Simulation summary

When Mo randomly substituted for Al in intermetallic CuAl₂ (space group I4/mcm) (11.9 per 100 lattice sites, or 18% of the Al sites) is calculated with r2SCAN on PBEsol geometries (remark: a cell changed shape, which a film might not allow), the approximate percentage of the projected density of states at EF on Cu atoms is 31 %, the approximate percentage of the projected density of states at EF on Al atoms is 16 % and the approximate percentage of the projected density of states at EF on Mo atoms is 54 %.
When Ar randomly substituted for W in W (space group Im-3m) (6.0 per 100 lattice sites) is calculated with r2SCAN on PBEsol geometries, the approximate percentage of the projected density of states at EF on W atoms is 97 % and the approximate percentage of the projected density of states at EF on Ar atoms is 3 %.